DFT results

Ti diffusion along the (21-31) twin boundary in hcp Ru / r2SCAN meta-GGA (remark: this method missed its lab check) / E_segr vs the solute in its ground-state site in bulk Ru (<0 = bound): -0.50 eV